Calculated properties

Calculations on YInScAlO6 (R3) with DFT (PBE) (remark: doubtful: it includes the strain energy of another functional's geometry) yield a formation energy referenced to the R3 phases of Y2ScAlO6 and In2ScAlO6 of 8.071 meV/atom.